First-principles data

formula & space group & functional & polycrystalline longitudinal sound velocity [km/s] & aggregate shear-wave velocity V$_S$ [km/s] & Debye temperature from elastic constants [K] \\
\hline
Ta$_3$AlC & #221 & PET-OMAD-S (machine-learned potential) & 4.766 & 2.133 & 289.0 \\